compound	space group	theory	absorption cross-section at the first O K-edge peak with a full core hole [Mb]	O K-edge first-peak energy with a full core hole [eV]	first inflection point of the O K-edge with a full core hole [eV]	O K-edge XANES main peak position with a full core hole [eV]
LiNiPO4	Cmcm	r²SCAN, with a whole hole	0.211	532.49	532.0	536.3
spinel ZnFe2O4	Fd-3m	r²SCAN, with a whole hole	0.374	529.9	529.4	540.3
CuNbO3F	P-1	r²SCAN, with a whole hole	0.901	531.06	530.4	534.8
Ca5MnO6	C2/m	r²SCAN, with a whole hole	1.331	533.1	532.5	533.1